Calculated properties

bare amorphous HfO2, etch step *Hf + *OH + HF(g) → *Hf-F + H2O(g) (HF turning OH into H2O; once the site has reacted with 1 HF), 1.19 nm² cell | transition-state theory on rev-vdW-DF2//r2SCAN+rVV10 (remark: not checked against measurements; one patch of a glass that a learned potential made; the products lie above the transition state) | log10 of the reaction rate per free site (s⁻¹) from the gas at 1 Torr and 600 °C: 4.4 | common logarithm of the elementary-step rate constant in s⁻¹ at 25 °C, referenced to the adsorbed state: 10.7 | common logarithm of the elementary-step rate constant in s⁻¹ at 250 °C, referenced to the adsorbed state: 11.5 | common logarithm of the elementary-step rate constant in s⁻¹ at 600 °C, referenced to the adsorbed state: 11.8
bare α-Al2O3(0001), C atom (bonded to H, 2 C and Co; one of 5 alike) of intact adsorbed CoCp(CO)2, coverage 0.73 per nm² | r2SCAN+rVV10 | r(C-H): 1.08 angstrom | bond length d(C-C): 1.42 angstrom | r(C-Co): 2.08 angstrom | height along the surface normal, measured from the adsorbate-free slab's topmost heavy atom: 4.9 angstrom
gaseous Nb(NtBu)⁻, anion of: (tert-butylimido)niobium | ωB97M-V//ωB97X-D3(BJ) | spin multiplicity of the lowest electronic state: 3
Co(CH3C(O)CHC(CH2)O)(acac)2 adsorbed on Co/Si-terminated CoSi(100), acac: acetylacetonate | rev-vdW-DF2 | net charge of the adsorbed species by Bader analysis: -2.00 e | change in work function due to adsorption of one adsorbate per 1.56 nm²: -0.89 eV | wavenumber of the stiffest harmonic adsorbate mode: 3086 cm^-1
aqueous oxidation of the Si-Si bond of SiH-Si across the dimer of a nine-atom cage cut from Si(100) and capped with H (a cluster model of silicon) by peracetic acid, 3 additional explicit water molecules, 1 M etchant, single-step oxidation | ωB97M-V/C-PCM//B3LYP-D4 (remark: this method missed its lab check) | overall free-energy barrier ΔG‡ (25 °C, largest climb from the reactants or any earlier minimum): 126.5 kJ/mol | decadic logarithm of the Eyring–Polanyi rate per bond in s⁻¹ at 25 °C with etchant at 1 mol dm⁻³: -9.4
beta-Ga2O3 (C2/m), Sb on Ga's site, octahedral Ga site, neutral | HSE06 (partly with r2SCAN force constants) + T-matrix (remark: not checked against measurements) | resonant frequency of phonon–defect scattering: 1.8 THz
octafluorocyclobutane adsorbed on β-Si3N4(0001) with 6.0 NH2 and 6.0 NH per nm², molecular adsorbate, areal density 0.67 nm⁻² | HSE06-D3//r2SCAN+rVV10 (remark: not checked against measurements) | adsorption energy (negative if bound): -0.19 eV
melt-quenched amorphous InGaZnO4 (quench rate 3 K/ps), In atom (bonded to 6 O; 3.32 Å from the defect) at an O vacancy holding one H (charge +1; as H on metal; the missing O was bonded to 3 In and 1 Zn; nearest metals Zn at 2.0 Å, In at 2.0 Å, In at 2.7 Å, In at 3.1 Å and Ga at 3.3 Å) | r²SCAN (remark: such values missed their lab check, which had only other elements; a learned potential made the glass) | ¹¹⁵In quadrupolar coupling constant C_Q: -199 MHz | quadrupolar asymmetry parameter η_Q: 0.34
Ru (P63/mmc), Mn on Ru's site | GGA-PBEsol (remark: it's magnetic in only some functionals) | m_loc(Mn defect), sign relative to the total moment of the cell: 1.39 μ_B
pair of neutral Rh and In atoms in vacuum, lowest state found, E(AB) − E(A) − E(B) | scalar-relativistic ωB97M-V (remark: not checked against measurements) | interaction energy at a separation of 0.35 Å: 8587.8 eV | interaction energy at a separation of 0.4 Å: 5901.3 eV | interaction energy at a separation of 0.45 Å: 4241.6 eV | interaction energy at a separation of 0.5 Å: 3148.3 eV | interaction energy at a separation of 0.6 Å: 1798.4 eV | interaction energy at a separation of 0.7 Å: 1026.5 eV
clean copper (111) surface, reaction Et* → CH2=CH2* + H* (ligand's decomposition on a metal; following C2H6 → Et* + H), 0.88 nm² simulation cell | transition-state theory on RPBE//r2SCAN+rVV10 | log10(k/s⁻¹) at 100 °C: 2.6 | log10(k/s⁻¹) at 200 °C: 4.8 | log10(k/s⁻¹) at 300 °C: 6.2 | log10(k/s⁻¹) at 400 °C: 7.2
D022 Al3Hf(112) with a flat, clean surface, slab cell with in-plane area A = 116 Å^2 | PBEsol+SOC + Boltzmann transport (remark: the same calculation in r2SCAN missed its lab check on pure metals) | surface diffuseness 1 − p (0 = fully specular): 0.718 | Δρ·d per surface, thick-film limit, averaged over current directions: 19.20 μΩ cm nm | (ρ − ρ_bulk)·d per surface of a thick film, current parallel to [11-1]: 20.62 μΩ cm nm | (ρ − ρ_bulk)·d per surface of a thick film, current parallel to [1-10]: 17.81 μΩ cm nm | 1 - p, unrelaxed (0 for a specular surface): 0.710 | surface-scattering contribution to the resistivity–thickness product per surface, thick-film limit, for fully diffuse scattering (p = 0): 26.73 μΩ cm nm
C at an interstitial position in the asymmetric Σ33 interface between (-2 -13 5)- and (-3 -3 2)-faced bcc Mo grains, 33.6° misorientation, position 8 in the MLIP stability order of 76 sites (most stable = 1), coverage of 0.72 solute atoms per nm² | r²SCAN (remark: not checked against measurements) | segregation energy vs. lowest-energy bulk site in Mo (E_seg < 0: bound): -1.76 eV
second intermediate in the aqueous cleavage of the B-O bond of B(OH)2-OSi(OH)3 (a cluster model of borosilicate glass) by water (helped by F⁻), 3 further explicit waters, etchant at 1 mol/L, associative path; at this point: adduct | B3LYP-D4/C-PCM | length of the B–O bond to the leaving group: 1.456 angstrom
thermal ALD process for WSi2 with WCl5 as the first precursor and SiH2I2 as the second reactant on Si-terminated tetragonal WSi2(112), doses: 10 Pa for 2 s then 100 Pa for 10 s, with 5 s purges | a mean-field microkinetic model on optB88-vdW//rev-vdW-DF2 (worse than guessing on published processes) (remark: this model missed its lab check; some by-products' volatility is assumed; saturation is unsure, as dense layers rebuild the surface; no growth of WSi2, with solid WCl2 favoured; that may be false, as this functional puts deposition too far uphill) | net Si loading per cycle at T = 300 °C: 0.00 atoms/nm² | net W loading per cycle at T = 300 °C: 0.00 atoms/nm²
free-standing (001) slab of polar orthorhombic (Pca21) ZrO2 with 6 cation layers, polar direction [001], HF taken up on top and bottom (2 each per 27 Å² cell), faces identified by the polarization of the freshly cut slab | LDA on r2SCAN+rVV10 geometries (remark: not checked against measurements) | relative energy of the parent bulk polymorph, referenced to bulk monoclinic P21/c: 40.1 meV per cation
gas-phase reaction AgCl(C2H4) → AgCl + C2H4 | CCSD(T)//PBE0-D3(BJ) (remark: not checked against measurements) | ΔH_diss(298 K) of the bond: 116.1 kJ/mol
adsorbed layer of OH on Al-terminated Al3Ta(110), periodic surface cell of 1.4 square nanometres | rev-vdW-DF2 (remark: the surface itself rearranges; at best metastable in rev-vdW-DF2) | work function for an areal density of 20.1 adsorbates per nm²: 2.56 eV | layer-averaged Bader charge of the adsorbates at a surface density of 20.1 nm⁻²: -0.87 e
α-GaN, Cu on the Ga site (CuGa), charge-state-specific ground-state geometry | r²SCAN (remark: not checked against measurements) | relaxation volume in charge state -1 with the Fermi level at the valence band maximum: 1.2 Å3 | relaxation volume of the defect with charge -1, electron chemical potential at the CBM: -4.5 Å3 | strain derivative of the defect formation energy, dE_f/dε, for biaxial tension in the (001) plane, q = -1, E_F at the VBM: -32 meV/% | strain coefficient of the formation energy for uniaxial stress along [100], tension positive, charge state q = -1, E_F = VBM: -11 meV/%
appearance of F⁺ from gaseous (CF3CO)2O under electron impact (co-products: CF3C(O)OC(O)CF2 + 2 e⁻), parent molecule: trifluoroacetic anhydride | B2GP-PLYP-D3(BJ)//ωB97X-D3(BJ) (remark: this method's mean absolute error is over its lab check's limit) | thermochemical threshold at 0 K: 22.23 eV
α-cristobalite SiO2(101) with 4.9 single silanols per nm², O atom (in Cl3H2HfO3Ti; bonded to H, Hf and Ti) of the adsorbed product of the step Hf-O-H* + TiCl4 → Hf-O-TiCl3* + HCl (earlier: HfCl4 binds at O-H and loses Cl as HCl, then H2O replaces the grafted group's Cl with OH, releasing HCl (three times)), coverage 0.61 per nm² | PBEsol ΔSCF on r2SCAN+rVV10 geometries (remark: its lab check passed, but had no case like this; the product may have lower forms) | binding energy E_b of the oxygen 1s level with respect to the vacuum level of the surface without adsorbates (calibrated to one measured line): 538.22 eV | O 1s binding energy shift relative to the substrate peak: 0.28 eV
Si-I, interstitial Mn atom (Mn_i), charge +1, spin 2, about C3v symmetry, nucleus: Si with 4 Si at 2.34 to 2.41 Å and 1 Mn at 2.47 Å, 2.47 Å from the atom with the most spin, mean of 3 alike | r2SCAN on HSE06 geometries | Voronoi atomic spin population ρ: 0.060 electrons
wurtzite BeO (P6_3mc), interstitial W atom (W_i) | HSE (remark: this charge state isn't settled) | nearest-neighbour distance d_NN of W (neighbour: O), charge +5: 1.80 angstrom | nearest-neighbour distance d_NN of W (neighbour: O), charge +4: 1.92 angstrom | nearest-neighbour distance d_NN of W (neighbour: O), charge +3: 1.99 angstrom | nearest-neighbour distance d_NN of W (neighbour: O), charge +2: 2.03 angstrom | nearest-neighbour distance d_NN of W (neighbour: O), charge +1: 2.07 angstrom | nearest-neighbour distance d_NN of W (neighbour: Be), charge 0: 2.08 angstrom
adatom of Au on free-standing puckered monolayer SnS | r2SCAN+rVV10 | favored charge state with the Fermi energy at the gap centre: 0.00 e
MIM structure with a monoclinic HfO2(010) dielectric, TiN(001) electrodes and 3.7 × 10¹⁴ cm⁻² of excess O, Mg on Hf's site (3.2 Å into the monoclinic HfO2(010) from the electrode's outer plane; nearest its centre are Mg at 0.0 Å, O at 2.0 Å and O at 2.0 Å) in a stack | PBEsol on r2SCAN geometries (remark: atoms' shifts narrowly missed their lab check; one small model of the interface) | initial-state O 1s BE shift due to the defect for the atom with the lower of 2 distinct values 2.0 Å from its center: -0.57 eV | defect-induced initial-state O 1s binding-energy shift for one atom 2.0 Å from the defect center (higher-valued of 2 site types at that distance): -0.47 eV | initial-state O 1s BE shift due to the defect for the atom with the lower of 2 distinct values 2.1 Å from its center: -0.31 eV | defect-induced initial-state O 1s binding-energy shift for one atom 2.1 Å from the defect center (higher-valued of 2 site types at that distance): -0.25 eV | defect-induced O 1s BE shift in the initial-state approximation (one atom, 2.2 Å from the defect center): -0.06 eV | defect-induced O 1s BE shift in the initial-state approximation (one atom, 2.8 Å from the defect center): -0.33 eV
gaseous WH2F3, name: trifluorodihydridotungsten | ωB97X-D3(BJ) | ∠(F–W–H)_max: 119 deg | angle subtended at W by two H atoms: 122 deg
isolated slab of 7 cation layers cleaved from bulk α-Al2O3 (corundum, R-3c) along the (0001) plane, indexed on a 4.8 × 4.8 × 13.0 Å cell, 2×2 cell, bare, doped with 1 Y for Al per 78 Å² cell, dopants in the second cation layer | PBEsol on r2SCAN+rVV10 geometries (remark: not checked against measurements) | solution energy (taking up bixbyite Y2O3 and giving off corundum): 2.445 eV per Y | change in E_vac(dopant side) − E_vac(far side) due to doping: -0.18 eV
gas-phase reaction SiMe3(NHSiMe3) + NH3 → SiMe2(NH2)(NHSiMe3) + CH4 | transition-state theory on PBE0-D3(BJ) (remark: not checked against measurements; the barrier from the reactants' complex may be much higher) | lg(k′/s⁻¹) at 200 °C and 100 Pa coreactant partial pressure, pseudo-first-order: -19.6 | lg(k′/s⁻¹) at 300 °C and 100 Pa coreactant partial pressure, pseudo-first-order: -15.8 | lg(k′/s⁻¹) at 400 °C and 100 Pa coreactant partial pressure, pseudo-first-order: -13.1
non-crystalline In–Ga–Zn oxide with [In]:[Ga]:[Zn] = 3:1:1, Ga atom (neighbours O at 1.86, 1.90, 1.97 and 2.03 Å; H at 1.67 Å; nearest metal Zn at 2.94 Å; 1.67 Å from the defect) at an O vacancy holding two H (charge +2; as one H on metal and a hydroxyl; the missing O was bonded to 3 In and 1 Ga; nearest metals Ga at 1.7 Å, In at 2.3 Å, In at 2.6 Å, In at 2.9 Å and In at 3.3 Å) | LAK ΔSCF on r2SCAN geometries (remark: not checked against measurements; a learned potential made the glass; without the cell's charged background, about 0.2 eV higher per unit of positive charge) | Ga 2p core-level binding energy shift relative to the Ga average in the defect-free film: 0.16 eV
vacancy-compensated Ga-doped Pca2₁ Hf0.5Zr0.5O2, Ga on 6.25% of cation sites and vacancies on 1.56% of O sites, in-plane lattice fixed to the polar phase's (001) plane at +2% biaxial strain, most stable orientation of this phase, one Hf15Zr15Ga2O63 special quasirandom structure | r2SCAN+rVV10 (remark: not checked against measurements) | energy above the polar Pca2_1 film: -12.8 meV per formula unit
vacancy-compensated Er-doped Pca2₁ Hf0.5Zr0.5O2, Er on 12.5% of cation sites and vacancies on 3.12% of O sites, fully relaxed, single Hf14Zr14Er4O62 SQS | GGA-PBEsol (remark: not checked against measurements) | K_VRH: 203 GPa | polycrystalline shear modulus in the Hill approximation: 86 GPa
gas-phase reaction InCpCl2 → InCl2 + Cp | a collision-limit estimate on r2SCAN-D4//PBE0-D3(BJ) (remark: not checked against measurements) | log₁₀ of the upper-bound high-pressure-limit rate coefficient in s⁻¹ at 200 °C: -2.6 | log₁₀ of the upper-bound high-pressure-limit rate coefficient in s⁻¹ at 300 °C: 1.3 | log₁₀ of the upper-bound high-pressure-limit rate coefficient in s⁻¹ at 400 °C: 4.0